Simulation summary

According to r2SCAN, P at the symmetric Σ5 (210)[001] tilt GB in Mo (bcc) (1.13 solute atoms per nm²) (remark: this method missed its lab check) has a segregation energy from its most stable site in bulk Mo (negative if bound) (most stable site) of -2.47 eV.